Relaxed structures from a DFT study of these cases:
- As on Ga's site with added H near the interface of Al2O3 on cation-terminated In0.5Ga0.5As(001)
- As on Ga's site near the interface of Al2O3 on cation-terminated In0.5Ga0.5As(001)

They can include metastable forms and reference structures, such as a clean host or a free molecule. Learned potentials proposed many of the starting structures, and made any amorphous part.

A periodic cell (Al58As49Ga27H3In28O98, charge +2, net moment 1 μB), relaxed in r2SCAN:
263
Lattice="11.849 0 0 0 11.7451 0 0.4268 0.5867 31.418" pbc="T T T"
In 0.48 0.099 0.034
Ga 9.111 3.117 0.085
O 7.891 10.581 0.13
Ga 2.666 3.287 0.213
In 11.454 6.586 0.253
In 6.146 0.047 0.447
Ga 2.931 9.15 0.848
Ga 8.992 9.258 0.829
As 4.409 4.715 1.492
As 10.287 4.691 1.65
As 7.678 1.784 1.653
As 7.568 7.435 1.731
As 1.716 1.635 1.813
As 1.578 7.436 1.816
As 10.582 10.747 1.864
As 4.451 10.604 2.006
In 0.081 3.191 3.094
In 5.951 3.248 3.053
Ga 9.059 0.327 3.2
Ga 3.141 6.049 3.168
Ga 8.918 6.046 3.232
In 6.039 8.931 3.259
In 0.117 9.085 3.296
Ga 3.038 0.322 3.39
As 1.73 4.597 4.612
As 7.683 10.501 4.603
As 4.496 1.779 4.705
As 10.353 1.792 4.684
As 7.556 4.593 4.676
As 10.333 7.546 4.664
As 4.373 7.561 4.707
As 1.723 10.509 4.783
In 6.093 0.219 6.098
Ga 8.956 3.163 6.145
In 0.14 6.086 6.095
In 6.013 6.107 6.149
Ga 9 9.041 6.132
In 0.085 0.28 6.153
Ga 3.076 3.19 6.159
Ga 3.076 9.042 6.212
As 1.72 1.718 7.63
As 7.627 1.694 7.635
As 4.426 4.649 7.633
As 10.373 4.595 7.552
As 1.698 7.558 7.618
As 7.622 7.584 7.604
As 4.49 10.527 7.594
As 10.343 10.528 7.609
Ga 9 6.034 8.984
Ga 3.132 0.245 9.056
Ga 8.996 0.233 9.104
In 6.029 3.177 9.102
In 11.94 3.161 9.108
Ga 3.068 6.108 9.091
In 11.942 9.043 9.062
In 6.044 9.058 9.106
As 10.376 7.434 10.425
As 1.684 4.668 10.548
As 1.742 10.526 10.468
As 4.452 1.717 10.586
As 10.343 1.696 10.611
As 7.64 4.661 10.554
As 4.448 7.559 10.552
As 7.65 10.511 10.589
Ga 8.984 8.832 11.841
In 0.192 0.232 11.987
Ga 3.042 3.21 12.001
Ga 3.044 9.031 11.951
In 6.095 0.28 12.077
Ga 9.027 3.247 12.056
In 6.07 6.138 12.069
In 11.973 6.127 12.07
As 10.714 9.984 13.076
As 4.38 10.531 13.363
As 1.634 1.829 13.492
As 4.418 4.666 13.47
As 1.738 7.605 13.528
As 7.549 1.944 13.595
As 10.361 4.695 13.571
As 7.668 7.61 13.56
H 9.769 10.856 13.896
Ga 3.051 0.292 14.762
Ga 3.12 6.149 14.926
In 6.053 9.237 14.871
As 9.012 0.578 15.069
In 5.869 3.282 15.117
In 11.949 3.291 15.118
Ga 9.006 6.119 15.096
In 11.89 8.845 15.107
As 1.521 10.753 16.18
As 4.463 1.473 16.367
As 4.505 7.691 16.357
As 7.476 10.934 16.366
As 1.812 4.761 16.492
As 7.573 4.652 16.561
As 10.315 1.872 16.718
As 10.368 7.451 16.737
Ga 2.874 9.153 17.402
Ga 8.803 9.21 17.526
Ga 3.054 2.935 17.661
In 6.366 6.574 17.82
In 0.422 0.496 18.076
O 1.524 8.07 18.137
Ga 8.75 3.082 18.179
O 7.353 8.308 18.345
In 6.053 0.522 18.389
In 0.596 6.215 18.365
O 1.585 2.166 18.588
O 4.339 3.374 18.941
O 7.852 1.599 18.962
O 2.791 10.102 19.08
O 8.754 10.258 19.132
H 9.456 4.012 19.193
O 3.332 6.052 19.508
O 4.281 0.768 19.615
Al 1.351 9.035 19.594
O 5.728 10.35 19.676
O 0.726 4.649 19.79
Al 4.568 4.885 19.789
O 6.045 5.904 19.784
Al 7.223 9.386 19.774
O 11.496 9.378 19.819
O 11.673 11.805 19.995
Al 1.14 2.98 20.097
Al 10.203 10.696 20.159
Al 4.022 10.845 20.16
O 11.831 6.999 20.467
Al 4.364 2.295 20.615
Al 8.022 1.511 20.795
O 11.445 2.542 20.819
O 6.268 2.23 20.911
O 2.29 8.365 20.933
Al 3.1 6.847 21.008
O 9.58 0.526 21.139
O 2.602 2.965 21.094
O 7.202 8.26 21.177
Al 0.462 5.547 21.277
Al 11.019 8.373 21.332
O 4.755 4.065 21.372
Al 6.208 6.76 21.371
O 9.599 9.568 21.404
O 8.562 3.127 21.536
Al 11.422 0.906 21.69
O 3.203 10.647 21.802
Al 6.707 3.718 21.934
O 7.344 11.946 21.929
Al 10.294 3.328 21.965
O 2.131 5.694 22.003
O 4.558 6.954 21.984
O 4.303 1.223 22.189
O 10.962 4.945 22.25
O 1.264 0.958 22.398
Al 3.069 4.113 22.448
O 6.928 5.47 22.357
O 9.915 7.42 22.457
Al 8.511 8.58 22.491
O 0.356 9.087 22.507
Al 2.173 9.272 22.471
Al 5.982 1.102 22.634
Al 8.983 11.517 22.831
Al 2.877 12.117 22.841
O 10.867 11.463 23.051
O 11.022 2.317 23.236
O 6.51 2.714 23.376
Al 10.277 6.073 23.512
O 1.613 3.771 23.609
O 2.896 8.116 23.631
O 4.175 4.761 23.703
O 8.565 9.983 23.671
Al 1.073 2.08 23.814
Al 3.826 6.575 23.822
O 7.626 7.706 23.815
Al 11.822 10.242 23.82
O 8.832 1.197 23.958
Al 7.254 6.016 24.057
O 1.812 10.356 24.064
O 8.949 5.195 24.237
O 6.173 0.471 24.387
O 2.808 1.3 24.375
O 11.774 6.386 24.434
Al 7.325 1.796 24.625
Al 1.197 5.133 24.735
O 5.324 6.83 24.714
Al 10.324 1.681 24.901
Al 8.194 8.946 25.094
Al 2.423 8.999 25.098
O 12.104 1.465 25.239
Al 5.058 4.609 25.238
O 6.81 4.781 25.246
O 11.038 9.558 25.233
O 2.651 5.959 25.254
O 6.378 9.547 25.39
O 9.493 7.56 25.537
Al 8.55 4.147 25.702
Al 11.428 7.781 25.706
O 10.252 3.361 25.77
Al 3.71 1.445 25.897
Al 5.42 8.164 25.893
Al 6.091 11.221 25.857
O 4.654 2.998 25.969
O 7.84 2.529 26.09
O 1.268 8.324 26.213
O 3.752 8.759 26.211
O 9.762 0.496 26.266
O 1.055 4.309 26.308
O 4.583 11.784 26.551
O 8.612 9.693 26.696
Al 10.301 10.505 26.698
Al 0.755 1.046 26.844
O 4.557 5.341 26.891
Al 2.645 5.101 27.021
Al 9.396 6.643 27.043
O 11.16 6.564 27.041
O 2.41 1.479 27.134
Al 11.434 3.663 27.081
O 6.597 7.463 27.072
O 12.11 11.171 27.055
O 6.96 12.047 27.204
O 8.747 5.031 27.252
Al 8.475 1.264 27.365
Al 2.622 8.09 27.59
Al 4.883 3.649 27.739
O 11.568 2.069 27.87
O 1.942 6.448 27.98
Al 7.652 8.822 28.032
Al 5.625 6.317 28.111
O 3.128 3.803 28.211
O 10.839 9.439 28.205
Al 12.13 6.197 28.434
O 4.191 7.548 28.392
O 6.079 9.7 28.44
Al 5.43 12.09 28.357
O 4.935 2.079 28.476
O 8.848 2.646 28.549
O 6.295 4.598 28.471
O 8.883 7.449 28.459
Al 12.227 10.407 28.61
Al 8.042 4.2 28.711
O 11.762 4.489 28.682
O 1.975 9.516 28.684
Al 3.103 1.943 28.761
O 9.247 12.025 28.808
Al 10.55 1.415 29.214
O 3.728 11.893 29.159
Al 5.211 8.55 29.422
Al 10.012 8.457 29.451
O 8.454 9.478 29.529
O 6.203 7.098 29.736
O 11.452 7.168 29.67
O 11.758 11.768 29.709
Al 3.038 10.458 29.759
Al 8.088 11.137 29.782
O 6.535 12.011 29.832
O 1.743 2.129 29.926
Al 0.646 3.527 30.009
O 8.343 4.728 30.432
O 10.906 2.665 30.571
O 4.195 9.362 30.58
H 4.155 3.246 30.677
O 1.492 4.636 31.075
O 10.479 8.787 31.176
O 2.15 10.756 31.251
In 6.974 6.197 31.41

A periodic cell (Al58As49Ga27H3In28O98, charge +3), relaxed in r2SCAN:
263
Lattice="11.849 0 0 0 11.7451 0 0.4268 0.5867 31.418" pbc="T T T"
In 0.472 0.121 0.044
In 6.538 5.637 0.002
Ga 9.105 3.149 0.096
O 7.896 10.616 0.137
Ga 2.661 3.326 0.222
In 11.454 6.606 0.266
In 6.143 0.07 0.455
Ga 2.914 9.172 0.846
Ga 8.991 9.289 0.84
As 4.396 4.752 1.5
As 7.66 1.823 1.649
As 10.271 4.723 1.656
As 7.548 7.476 1.726
As 1.698 1.672 1.811
As 1.563 7.469 1.826
As 10.564 10.798 1.877
As 4.43 10.633 1.995
In 5.934 3.275 3.042
In 0.067 3.225 3.085
Ga 9.031 0.383 3.196
Ga 3.127 6.088 3.164
Ga 8.896 6.085 3.215
In 6.006 8.96 3.247
In 0.097 9.125 3.284
Ga 3.019 0.353 3.37
As 1.713 4.635 4.608
As 10.31 7.586 4.649
As 7.645 10.546 4.587
As 4.477 1.805 4.692
As 10.329 1.851 4.693
As 7.536 4.633 4.666
As 4.349 7.598 4.72
As 1.701 10.547 4.774
In 6.038 0.234 6.077
In 11.899 0.31 6.113
Ga 3.061 3.221 6.114
Ga 8.944 3.246 6.135
In 0.123 6.138 6.052
In 5.988 6.13 6.124
Ga 8.97 9.095 6.073
Ga 3.035 9.079 6.197
As 1.696 1.743 7.588
As 7.605 1.725 7.584
As 4.398 4.673 7.621
As 10.354 4.709 7.575
As 1.662 7.589 7.622
As 7.594 7.646 7.559
As 10.32 10.549 7.583
As 4.421 10.562 7.617
Ga 3.031 0.268 9.049
Ga 8.953 0.266 9.013
In 6.001 3.171 9.025
In 11.962 3.234 9.013
Ga 9.005 6.22 8.973
In 5.978 9.052 9.05
In 11.891 9.065 9.039
Ga 3.035 6.127 9.055
As 7.607 4.75 10.423
As 4.392 1.748 10.54
As 10.369 1.72 10.507
As 4.392 7.564 10.546
As 1.635 10.528 10.52
As 7.615 10.518 10.502
As 1.672 4.688 10.554
As 10.342 7.595 10.578
Ga 9.292 3.562 11.67
Ga 2.945 8.994 11.938
In 5.896 11.859 11.884
In 11.977 0.303 12.022
Ga 3.029 3.217 11.984
In 6.058 6.153 11.995
Ga 8.888 9.018 11.975
In 11.961 6.139 12.061
H 8.356 2.241 12.806
As 4.477 4.636 13.427
As 4.319 10.422 13.366
As 10.316 10.471 13.437
As 1.681 1.793 13.501
As 7.613 7.577 13.54
As 10.354 4.667 13.575
As 1.623 7.647 13.574
As 7.314 1.526 13.681
Ga 3.123 6.123 14.847
Ga 3.033 11.932 14.774
In 5.936 9.07 14.874
As 8.949 11.921 14.93
In 11.777 3.015 15.067
Ga 9.013 6.169 15.068
In 11.695 8.912 15.135
In 5.876 3.288 15.188
As 1.942 4.392 16.211
As 1.53 10.637 16.219
As 4.553 1.322 16.347
As 7.455 10.675 16.338
As 10.371 1.29 16.541
As 7.708 4.55 16.546
As 4.458 7.544 16.453
As 10.392 7.351 16.767
Ga 2.841 9.065 17.515
Ga 8.853 9.072 17.549
Ga 3.156 2.725 17.664
In 6.473 6.464 17.801
Ga 8.908 2.718 17.944
O 1.525 7.866 18.21
In 1.63 5.784 18.256
In 6.086 0.459 18.39
O 7.357 8.231 18.374
In 1.236 11.719 18.579
O 1.681 2.049 18.655
O 7.859 1.491 18.94
O 4.353 3.378 18.93
H 9.835 3.535 18.875
O 2.887 10.256 18.995
O 8.757 10.204 19.122
O 3.362 6.029 19.533
O 4.31 0.779 19.632
O 5.774 10.349 19.666
O 0.804 4.652 19.803
Al 4.636 4.846 19.813
O 6.066 5.895 19.786
Al 0.912 8.369 19.755
O 11.303 9.289 19.805
Al 7.248 9.353 19.768
Al 1.184 2.944 20.118
O 11.765 11.707 20.132
Al 10.178 10.72 20.161
Al 4.087 10.848 20.185
Al 4.408 2.284 20.659
O 11.898 7.102 20.681
Al 8.046 1.51 20.777
O 11.49 2.54 20.827
O 6.304 2.245 20.896
O 2.322 8.381 20.852
O 9.618 0.554 21.103
O 2.643 2.956 21.117
Al 3.147 6.873 21.065
O 7.209 8.266 21.194
Al 0.484 5.548 21.292
O 4.781 4.06 21.39
Al 6.251 6.75 21.377
O 8.595 3.142 21.491
Al 10.9 8.454 21.476
O 9.535 9.689 21.506
Al 11.452 0.906 21.732
O 3.241 10.65 21.795
Al 6.773 3.71 21.941
O 7.374 11.944 21.913
Al 10.318 3.327 21.954
O 2.168 5.693 21.987
O 4.609 6.963 21.975
O 4.345 1.199 22.209
O 10.946 4.971 22.216
O 1.299 0.965 22.423
O 6.96 5.468 22.365
Al 2.173 9.299 22.413
Al 3.087 4.111 22.474
O 9.839 7.457 22.499
O 0.353 9.161 22.496
Al 8.432 8.63 22.556
Al 6.023 1.083 22.66
Al 9.004 11.494 22.827
Al 2.904 12.104 22.882
O 10.874 11.492 23.086
O 11.046 2.332 23.232
O 6.552 2.705 23.372
Al 10.262 6.083 23.513
O 1.612 3.797 23.607
O 2.877 8.114 23.573
O 4.183 4.772 23.719
O 8.528 10.011 23.736
Al 1.104 2.096 23.835
O 8.854 1.206 23.934
Al 3.811 6.578 23.873
O 7.585 7.724 23.855
Al 11.856 10.298 23.856
O 1.856 10.386 24.038
Al 7.246 6.027 24.079
O 8.945 5.207 24.242
O 6.205 0.467 24.397
O 2.832 1.333 24.388
O 11.764 6.402 24.416
Al 7.359 1.791 24.634
Al 1.185 5.151 24.749
O 5.317 6.84 24.732
Al 10.335 1.687 24.9
Al 2.431 8.999 25.062
Al 8.176 8.959 25.147
O 12.116 1.466 25.241
O 2.638 5.988 25.249
O 11.043 9.582 25.232
Al 5.066 4.609 25.259
O 6.813 4.785 25.256
O 6.371 9.559 25.42
O 9.488 7.581 25.548
Al 8.562 4.157 25.712
Al 11.421 7.806 25.709
O 10.267 3.379 25.759
Al 3.715 1.463 25.926
Al 5.421 8.174 25.919
Al 6.096 11.233 25.881
O 4.663 3.008 25.985
O 7.858 2.54 26.091
O 1.269 8.343 26.179
O 3.747 8.769 26.18
O 9.759 0.511 26.262
O 1.06 4.323 26.312
O 4.585 11.797 26.559
O 8.613 9.711 26.727
Al 10.298 10.526 26.716
Al 0.752 1.065 26.86
O 4.55 5.355 26.894
Al 2.643 5.117 27.041
O 11.165 6.586 27.04
O 2.408 1.499 27.148
Al 11.432 3.684 27.09
Al 9.398 6.663 27.06
O 6.615 7.468 27.075
O 12.105 11.189 27.06
O 6.96 12.071 27.216
O 8.759 5.045 27.258
Al 8.48 1.279 27.376
Al 2.618 8.119 27.575
Al 4.881 3.666 27.757
O 11.557 2.09 27.871
O 1.938 6.478 27.973
Al 5.63 6.333 28.115
Al 7.654 8.834 28.062
O 3.127 3.823 28.223
O 10.84 9.455 28.213
Al 12.129 6.224 28.444
O 4.197 7.577 28.361
O 6.079 9.71 28.444
Al 5.431 12.111 28.375
O 4.931 2.097 28.488
O 6.299 4.615 28.466
O 8.888 7.465 28.478
O 8.85 2.664 28.555
Al 12.223 10.43 28.621
Al 8.045 4.22 28.722
O 11.765 4.514 28.683
O 1.975 9.538 28.668
Al 3.099 1.962 28.781
O 9.251 12.04 28.808
Al 10.545 1.442 29.225
O 3.726 11.912 29.167
Al 5.201 8.566 29.423
Al 10.016 8.479 29.471
O 8.456 9.497 29.549
O 6.19 7.113 29.736
O 11.452 7.194 29.679
O 11.754 11.795 29.711
Al 3.03 10.476 29.758
Al 8.093 11.159 29.794
O 6.537 12.027 29.839
O 1.732 2.154 29.931
Al 0.641 3.555 30.022
O 8.338 4.756 30.436
O 10.899 2.697 30.575
O 4.178 9.372 30.577
H 4.143 3.277 30.682
O 1.489 4.675 31.071
O 10.485 8.818 31.192
O 2.131 10.772 31.241

A periodic cell (Al58As49Ga27H3In28O98, charge +3), relaxed in r2SCAN:
263
Lattice="11.849 0 0 0 11.7451 0 0.4268 0.5867 31.418" pbc="T T T"
In 0.473 0.121 0.044
In 6.535 5.636 0.002
Ga 9.101 3.145 0.096
O 7.895 10.614 0.138
Ga 2.659 3.323 0.224
In 11.45 6.601 0.266
In 6.142 0.067 0.458
Ga 2.911 9.168 0.845
Ga 8.987 9.284 0.841
As 4.394 4.748 1.5
As 7.66 1.816 1.656
As 10.268 4.717 1.657
As 7.546 7.47 1.731
As 1.698 1.669 1.815
As 1.56 7.464 1.828
As 10.565 10.791 1.873
As 4.429 10.627 1.995
In 5.931 3.272 3.046
In 0.063 3.219 3.088
Ga 9.037 0.37 3.199
Ga 3.125 6.081 3.165
Ga 8.891 6.073 3.218
In 6.004 8.955 3.251
In 0.091 9.118 3.286
Ga 3.022 0.348 3.372
As 1.712 4.626 4.611
As 7.656 10.525 4.592
As 4.478 1.801 4.699
As 10.328 1.843 4.698
As 7.533 4.624 4.675
As 4.35 7.587 4.722
As 10.308 7.571 4.651
As 1.7 10.541 4.772
In 6.067 0.242 6.067
In 11.907 0.308 6.115
Ga 3.058 3.215 6.124
Ga 8.937 3.229 6.145
In 0.122 6.128 6.056
In 5.989 6.124 6.136
Ga 8.962 9.057 6.089
Ga 3.033 9.071 6.19
As 1.688 1.746 7.605
As 7.608 1.719 7.612
As 4.397 4.666 7.628
As 10.343 4.703 7.577
As 1.662 7.582 7.623
As 7.599 7.605 7.605
As 10.318 10.535 7.569
As 4.452 10.551 7.579
Ga 8.968 0.231 9.019
Ga 3.088 0.268 9
In 11.926 3.235 9.03
Ga 8.987 6.146 9.038
In 11.865 9.043 9.025
In 6.007 3.188 9.053
Ga 3.029 6.119 9.059
In 5.97 9.043 9.051
As 1.714 10.473 10.439
As 4.395 1.745 10.542
As 10.318 1.727 10.525
As 7.641 4.65 10.521
As 7.575 10.537 10.505
As 1.659 4.688 10.558
As 4.395 7.552 10.551
As 10.339 7.575 10.59
In 0.453 0.57 11.689
Ga 8.806 8.969 11.906
In 5.971 0.231 11.959
Ga 3.065 3.259 11.981
Ga 9.041 3.253 12.004
In 6.069 6.127 11.981
Ga 2.989 8.999 11.96
In 11.937 6.107 12.086
H 11.017 11.308 13.047
As 7.531 1.817 13.429
As 4.486 4.66 13.444
As 4.359 10.463 13.352
As 1.719 1.85 13.539
As 10.338 4.65 13.585
As 1.615 7.65 13.567
As 7.604 7.56 13.559
As 10.048 10.299 13.682
Ga 3.062 11.938 14.771
As 8.831 0.324 14.93
Ga 3.118 6.133 14.851
In 5.927 9.078 14.875
In 11.747 3.042 15.099
In 5.936 3.214 15.088
Ga 9.017 6.129 15.091
In 11.758 8.842 15.253
As 1.94 4.402 16.214
As 1.535 10.665 16.219
As 4.564 1.34 16.338
As 7.416 10.716 16.342
As 10.348 1.292 16.549
As 7.668 4.54 16.541
As 4.452 7.556 16.454
As 10.353 7.327 16.821
Ga 2.846 9.084 17.517
Ga 8.844 9.102 17.54
Ga 3.166 2.743 17.654
In 6.47 6.475 17.797
Ga 8.893 2.748 17.945
O 1.524 7.881 18.203
In 1.632 5.795 18.259
In 6.082 0.47 18.388
O 7.333 8.265 18.35
In 1.246 11.735 18.588
O 1.687 2.063 18.65
O 7.855 1.505 18.94
O 4.355 3.389 18.931
H 9.825 3.557 18.879
O 2.887 10.269 18.998
O 8.752 10.218 19.12
O 3.363 6.041 19.532
O 4.306 0.791 19.63
O 5.769 10.362 19.676
O 0.804 4.663 19.803
Al 4.638 4.858 19.812
O 6.066 5.91 19.784
Al 0.912 8.38 19.752
O 11.304 9.301 19.802
Al 7.241 9.366 19.764
Al 1.185 2.955 20.114
O 11.765 11.719 20.131
Al 10.178 10.731 20.158
Al 4.087 10.861 20.189
Al 4.406 2.296 20.657
O 11.898 7.113 20.678
Al 8.045 1.52 20.774
O 11.492 2.551 20.825
O 2.322 8.39 20.85
O 6.302 2.254 20.898
O 9.618 0.564 21.101
O 2.643 2.966 21.116
Al 3.148 6.883 21.066
O 7.212 8.273 21.186
Al 0.483 5.559 21.292
O 4.78 4.072 21.389
Al 6.252 6.759 21.376
O 8.594 3.151 21.492
Al 10.9 8.463 21.473
O 9.535 9.698 21.501
Al 11.452 0.917 21.732
O 3.238 10.659 21.797
Al 6.774 3.719 21.942
O 7.374 11.954 21.912
Al 10.319 3.337 21.952
O 2.168 5.703 21.987
O 4.61 6.973 21.975
O 4.344 1.207 22.206
O 10.945 4.982 22.216
O 1.299 0.974 22.422
O 6.959 5.476 22.365
Al 2.172 9.307 22.413
Al 3.087 4.121 22.473
O 9.84 7.467 22.497
O 0.352 9.171 22.494
Al 8.433 8.639 22.552
Al 6.022 1.093 22.657
Al 9.003 11.503 22.825
Al 2.903 12.114 22.882
O 10.873 11.501 23.084
O 11.045 2.34 23.231
O 6.55 2.714 23.373
Al 10.26 6.093 23.513
O 1.612 3.806 23.606
O 2.877 8.121 23.572
O 4.183 4.779 23.72
O 8.528 10.019 23.732
Al 1.103 2.104 23.834
O 7.586 7.732 23.85
O 8.854 1.214 23.934
Al 3.812 6.586 23.875
Al 11.855 10.305 23.854
O 1.854 10.393 24.038
Al 7.242 6.036 24.079
O 8.944 5.216 24.241
O 6.204 0.474 24.395
O 2.831 1.341 24.388
O 11.764 6.411 24.415
Al 7.358 1.798 24.634
Al 1.184 5.159 24.748
O 5.319 6.851 24.729
Al 10.334 1.693 24.899
Al 2.431 9.007 25.061
Al 8.176 8.966 25.143
O 12.116 1.473 25.24
O 2.637 5.996 25.249
O 11.043 9.588 25.23
Al 5.067 4.609 25.257
O 6.812 4.791 25.255
O 6.372 9.566 25.419
O 9.488 7.586 25.545
Al 8.561 4.164 25.71
Al 11.421 7.812 25.708
O 10.266 3.385 25.759
Al 3.714 1.466 25.925
Al 5.421 8.182 25.919
Al 6.096 11.24 25.879
O 4.664 3.01 25.984
O 7.857 2.546 26.09
O 1.269 8.349 26.179
O 3.747 8.776 26.178
O 9.759 0.517 26.261
O 1.06 4.329 26.311
O 4.584 11.801 26.558
O 8.614 9.716 26.726
Al 10.298 10.531 26.715
Al 0.752 1.069 26.859
O 4.55 5.358 26.89
Al 2.644 5.122 27.039
O 11.165 6.591 27.038
O 2.407 1.502 27.148
Al 11.432 3.689 27.089
Al 9.398 6.668 27.057
O 6.616 7.473 27.073
O 12.104 11.194 27.058
O 6.96 12.077 27.215
O 8.758 5.051 27.257
Al 8.479 1.285 27.376
Al 2.619 8.123 27.573
Al 4.881 3.669 27.756
O 11.557 2.094 27.87
O 1.938 6.482 27.972
Al 5.631 6.336 28.112
Al 7.655 8.839 28.06
O 3.127 3.827 28.221
O 10.841 9.459 28.212
Al 12.129 6.227 28.442
O 4.199 7.58 28.357
O 6.079 9.713 28.444
Al 5.431 12.115 28.376
O 4.93 2.1 28.488
O 6.298 4.619 28.464
O 8.888 7.469 28.476
O 8.848 2.668 28.553
Al 12.225 10.432 28.618
Al 8.044 4.223 28.721
O 11.765 4.518 28.682
O 1.976 9.542 28.666
Al 3.098 1.965 28.782
O 9.251 12.044 28.808
Al 10.548 1.443 29.224
O 3.727 11.914 29.168
Al 5.201 8.568 29.422
Al 10.017 8.481 29.469
O 8.457 9.501 29.547
O 6.189 7.114 29.735
O 11.454 7.196 29.678
O 11.756 11.796 29.71
Al 3.031 10.477 29.758
Al 8.094 11.162 29.794
O 6.537 12.03 29.839
O 1.731 2.156 29.93
Al 0.639 3.557 30.022
O 8.335 4.755 30.437
O 10.898 2.696 30.574
O 4.177 9.371 30.576
H 4.138 3.272 30.682
O 1.487 4.675 31.074
O 10.481 8.813 31.193
O 2.131 10.771 31.241
